Within DFT-r2SCAN, AlNb<sub>2</sub>C MAX phase (P6<sub>3</sub>/mmc) is found to have a ratio of absorption cross-section to particle volume for a small sphere suspended in water at wavelengths of 400 to 700 nm of 11 μm²/μm³ and a ratio of absorption cross-section to particle volume for a small sphere suspended in water at wavelengths of 700 to 1350 nm of 5.8 μm²/μm³.
Within DFT-r2SCAN, Ga<sub>2</sub>Au<sub>4</sub>Mg<sub>3</sub> (C2/m) is found to have a ratio of absorption cross-section to particle volume for a small sphere suspended in water at wavelengths of 400 to 700 nm of 16 μm²/μm³ and a ratio of absorption cross-section to particle volume for a small sphere suspended in water at wavelengths of 700 to 1350 nm of 2.5 μm²/μm³.
Sn<sub>3</sub>RhLa<sub>3</sub>Ge<sub>2</sub> (P-62m) was studied in DFT-r2SCAN, where its ratio of absorption cross-section to particle volume for a small sphere suspended in water at wavelengths of 400 to 700 nm equals 13 μm²/μm³ and its ratio of absorption cross-section to particle volume for a small sphere suspended in water at wavelengths of 700 to 1350 nm equals 5.4 μm²/μm³.
Within r²SCAN+rVV10, La4RhPS2 (P2/m) is found to have a ratio of absorption cross-section to particle volume for a small sphere suspended in water at wavelengths of 400 to 700 nm of 12 μm²/μm³ and a ratio of absorption cross-section to particle volume for a small sphere suspended in water at wavelengths of 700 to 1350 nm of 9.4 μm²/μm³.
ScHfAu2 (P4/mmm) was studied in DFT-r2SCAN, where its ratio of absorption cross-section to particle volume for a small sphere suspended in water at wavelengths of 400 to 700 nm equals 25 μm²/μm³ and its ratio of absorption cross-section to particle volume for a small sphere suspended in water at wavelengths of 700 to 1350 nm equals 8.6 μm²/μm³.
SnGa<sub>3</sub>In<sub>4</sub>Ba<sub>2</sub> (P-4m2) was studied in DFT-r2SCAN, where its ratio of absorption cross-section to particle volume for a small sphere suspended in water at wavelengths of 400 to 700 nm equals 12 μm²/μm³ and its ratio of absorption cross-section to particle volume for a small sphere suspended in water at wavelengths of 700 to 1350 nm equals 4.4 μm²/μm³.
Within DFT-r2SCAN, AlCu<sub>6</sub>Li (P-6m2) is found to have a ratio of absorption cross-section to particle volume for a small sphere suspended in water at wavelengths of 400 to 700 nm of 21 μm²/μm³ and a ratio of absorption cross-section to particle volume for a small sphere suspended in water at wavelengths of 700 to 1350 nm of 2.5 μm²/μm³.
La6PdGa2 (P-62m) was studied in DFT-r2SCAN, where its ratio of absorption cross-section to particle volume for a small sphere suspended in water at wavelengths of 400 to 700 nm equals 19 μm²/μm³ and its ratio of absorption cross-section to particle volume for a small sphere suspended in water at wavelengths of 700 to 1350 nm equals 4.4 μm²/μm³.